DFT results

Q: What does MACE-MPA-0+D3(BJ) (machine-learned potential) give for tellurium-site bismuth (Bi(Te)) (site 1 of 2) in trigonal WMo3Se6Te2 (P3m1, no. 156) (1 of 6 replaced)?
A: The energy of substitution is 0.9 eV.

Task: estimate the RPBE+D3 result for gallium-site silicon (Si(Ga)) (site 1 of 2) in monoclinic InGa2Al3As6 (Pm, no. 6) (1 of 4 replaced) (remark: doubtful: it includes the strain energy of another functional's geometry).
Answer: energy of substitution 1.4 eV